First-principles data

the aqueous cleavage of the Al-N bond of Al(OH)2(H2O)-NH2 (a cluster model of AlN) by HBr, 3 further explicit waters, etchant at 1 mol/L, its parts already together, an alternative to the lowest path found, direct path with no adduct by ωB97M-V/SMD//B3LYP-D4 (remark: this method missed its lab check; the metal has fewer neighbors than in many solids, so may react far more easily than its film; the metal may hold too few waters; ωB97M-V's barriers on metals are below measured ones) => maximum Gibbs energy rise from the reactants or any minimum to a later transition state at 25 °C 56.8 kJ/mol
aqueous-phase B–N bond cleavage of B(NH$_{2}$)$_{2}$–NHB(NH$_{2}$)$_{2}$ by the HF$_{2}$⁻ anion (cluster model of boron nitride), associative attack at 1 molar etchant, with 3 more water molecules included explicitly by ωB97M-V/C-PCM//B3LYP-D4 (remark: this method missed its lab check) => maximum Gibbs energy rise from the reactants or any minimum to a later transition state at 25 °C 78.1 kJ/mol, lg(k/s⁻¹) per bond from Eyring theory at 25 °C and c(etchant) = 1 mol/L -0.9
breaking of the Y-O bond in a cluster model of Y$_{2}$O$_{3}$, YCl$_{2}$(H$_{2}$O)-OY(OH)$_{2}$(H$_{2}$O), on reaction with H$_{3}$PO$_{4}$ in the aqueous phase, 1 M etchant, 3 extra explicit solvent waters, competing path to the lowest found, bond from metal to incoming group forms first by PBE0-D3(BJ)/SMD//B3LYP-D4 (remark: this method missed its lab check; the metal has fewer neighbors than in many solids, so may react far more easily than its film; the metal may hold too few waters; ωB97M-V's barriers on metals are below measured ones; forms with a further bridge, which can be much lower, were left out) => maximum Gibbs energy rise from the reactants or any minimum to a later transition state at 25 °C 40.1 kJ/mol
the aqueous cleavage of the Al-O bond of Al(OH)F(H2O)-OAl(OH)2(H2O) (a cluster model of Al2O3) by HF, 3 further explicit waters, etchant at 1 mol/L, a path on which the metal first binds the new group by ωB97M-V/C-PCM//B3LYP-D4 (remark: this method missed its lab check; the metal has fewer neighbors than in many solids, so may react far more easily than its film; the metal may hold too few waters; ωB97M-V's barriers on metals are below measured ones; forms with a further bridge, which can be much lower, were left out) => maximum Gibbs energy rise from the reactants or any minimum to a later transition state at 25 °C 55.0 kJ/mol, lg(k/s⁻¹) per bond from Eyring theory at 25 °C and c(etchant) = 1 mol/L 3.2
reaction of F⁻ with SiH$_{3}$-SiH$_{3}$ in water breaking the Si-Si bond (cluster model of Si), associative attack at 1 molar etchant, with 2 more water molecules included explicitly by PBE0-D3(BJ)/SMD//B3LYP-D4 (remark: this method missed its lab check; rough, as its top isn't a saddle) => maximum Gibbs energy rise from the reactants or any minimum to a later transition state at 25 °C 83.6 kJ/mol, lg(k/s⁻¹) per bond from Eyring theory at 25 °C and c(etchant) = 1 mol/L -1.9
Si–Si bond-breaking reaction of OH⁻ with SiF$_{3}$-SiF$_{3}$, a cluster model for silicon, in water, associative attack at 1 molar etchant, with 3 more water molecules included explicitly by LC-ωPBE-D3(BJ)/SMD//B3LYP-D4 (remark: this method missed its lab check) => maximum Gibbs energy rise from the reactants or any minimum to a later transition state at 25 °C 58.6 kJ/mol, lg(k/s⁻¹) per bond from Eyring theory at 25 °C and c(etchant) = 1 mol/L 2.5
the aqueous cleavage of the Si-O bond of SiF3-OSi(OH)3 (a cluster model of SiO2) by F⁻, 6 further explicit waters, etchant at 1 mol/L, associative path by ωB97M-V/C-PCM//B3LYP-D4 (remark: this method missed its lab check) => maximum Gibbs energy rise from the reactants or any minimum to a later transition state at 25 °C 29.1 kJ/mol, lg(k/s⁻¹) per bond from Eyring theory at 25 °C and c(etchant) = 1 mol/L 7.7
wet-etch step in which liquid water breaks the Si-H bond of the silicon model cluster SiH(SiH$_{3}$)F-H, associative mechanism, in pure water, 3 extra water molecules treated explicitly by LC-ωPBE-D3(BJ)/SMD//B3LYP-D4 (remark: this method missed its lab check) => maximum Gibbs energy rise from the reactants or any minimum to a later transition state at 25 °C 71.4 kJ/mol, log10 of the per-bond transition state theory rate in s⁻¹ at 25 °C in pure H2O 0.3
breaking of the Zn-S bond in a cluster model of ZnS, Zn(OH)(H$_{2}$O)$_{2}$-SH, on reaction with HF in the aqueous phase, plus 3 explicit H2O, etchant conc. 1 M, route beginning with attachment of the incoming group to the metal by LC-ωPBE-D3(BJ)/SMD//B3LYP-D4 (remark: this method missed its lab check; the metal has fewer neighbors than in many solids, so may react far more easily than its film; the metal may hold too few waters; ωB97M-V's barriers on metals are below measured ones) => maximum Gibbs energy rise from the reactants or any minimum to a later transition state at 25 °C 74.4 kJ/mol, lg(k/s⁻¹) per bond from Eyring theory at 25 °C and c(etchant) = 1 mol/L -0.2
the aqueous cleavage of the Si-Si bond of Si(SiH3)2(OH)-SiH3 (a cluster model of silicon) by OH⁻, 6 further explicit waters, etchant at 1 mol/L, associative path by ωB97M-V/C-PCM//B3LYP-D4 (remark: this method missed its lab check) => maximum Gibbs energy rise from the reactants or any minimum to a later transition state at 25 °C 45.8 kJ/mol, lg(k/s⁻¹) per bond from Eyring theory at 25 °C and c(etchant) = 1 mol/L 4.8
wet-etch step in which aqueous F⁻ breaks the Ta-O bond of the Ta$_{2}$O$_{5}$ cluster model TaO(OH)$_{2}$-OTaO(OH)$_{2}$, plus 6 explicit H2O, etchant conc. 1 M, route beginning with attachment of the incoming group to the metal by PBE0-D3(BJ)/SMD//B3LYP-D4 (remark: this method missed its lab check; the metal has fewer neighbors than in many solids, so may react far more easily than its film; the metal may hold too few waters; ωB97M-V's barriers on metals are below measured ones; forms with a further bridge, which can be much lower, were left out) => maximum Gibbs energy rise from the reactants or any minimum to a later transition state at 25 °C 44.6 kJ/mol, lg(k/s⁻¹) per bond from Eyring theory at 25 °C and c(etchant) = 1 mol/L 5.0
aqueous oxidation of the Si-H bond of Si(CH3)3-H (a cluster model of hydrogen-rich SiC or SiCO) by H2O2, oxidation by a one-step mechanism, 1 mol dm⁻³ etchant, 3 explicit water molecules added by LC-ωPBE-D3(BJ)/SMD//B3LYP-D4 (remark: this method missed its lab check; B3LYP-D4 and ωB97M-V disagree, so the saddle may be misplaced) => maximum Gibbs energy rise from the reactants or any minimum to a later transition state at 25 °C 186.7 kJ/mol, lg(k/s⁻¹) per bond from Eyring theory at 25 °C and c(etchant) = 1 mol/L -19.9
reaction Sn(OH)$_{3}$-OSn(OH)$_{2}$CH$_{3}$ + H$_{3}$PO$_{4}$ (aqueous Sn–O cleavage, tin-oxo resist cluster model), 1 M etchant, 3 extra explicit solvent waters, competing path to the lowest found, bond from metal to incoming group forms first by PBE0-D3(BJ)/SMD//B3LYP-D4 (remark: this method missed its lab check; rough, as a constrained structure stands in for a saddle; the metal has fewer neighbors than in many solids, so may react far more easily than its film; the metal may hold too few waters; ωB97M-V's barriers on metals are below measured ones; forms with a further bridge, which can be much lower, were left out) => maximum Gibbs energy rise from the reactants or any minimum to a later transition state at 25 °C 39.2 kJ/mol
the aqueous cleavage of the Ti-O bond of Ti(OH)F2-OTi(OH)3 (a cluster model of TiO2) by HF, 3 further explicit waters, etchant at 1 mol/L, a path on which the metal first binds the new group by LC-ωPBE-D3(BJ)/SMD//B3LYP-D4 (remark: this method missed its lab check; rough, as its top isn't a saddle; the metal has fewer neighbors than in many solids, so may react far more easily than its film; the metal may hold too few waters; ωB97M-V's barriers on metals are below measured ones; forms with a further bridge, which can be much lower, were left out) => maximum Gibbs energy rise from the reactants or any minimum to a later transition state at 25 °C 50.1 kJ/mol, lg(k/s⁻¹) per bond from Eyring theory at 25 °C and c(etchant) = 1 mol/L 4.0
the aqueous cleavage of the Si-H bond of Si(SiH3)3-H (a cluster model of silicon) by OH⁻, 6 further explicit waters, etchant at 1 mol/L, associative path by PBE0-D3(BJ)/SMD//B3LYP-D4 (remark: this method missed its lab check) => maximum Gibbs energy rise from the reactants or any minimum to a later transition state at 25 °C 77.8 kJ/mol, lg(k/s⁻¹) per bond from Eyring theory at 25 °C and c(etchant) = 1 mol/L -0.8
Al–O bond cleavage in Al(OH)$_{2}$(H$_{2}$O)-OAl(OH)$_{2}$(H$_{2}$O) (Al$_{2}$O$_{3}$ cluster model) by HO$_{2}$⁻ in aqueous solution with the anion's O–O bond left intact, plus 3 explicit H2O, etchant conc. 1 M, route beginning with attachment of the incoming group to the metal by ωB97M-V/SMD//B3LYP-D4 (remark: this method missed its lab check; the metal has fewer neighbors than in many solids, so may react far more easily than its film; the metal may hold too few waters; ωB97M-V's barriers on metals are below measured ones; forms with a further bridge, which can be much lower, were left out) => maximum Gibbs energy rise from the reactants or any minimum to a later transition state at 25 °C 42.0 kJ/mol, lg(k/s⁻¹) per bond from Eyring theory at 25 °C and c(etchant) = 1 mol/L 5.4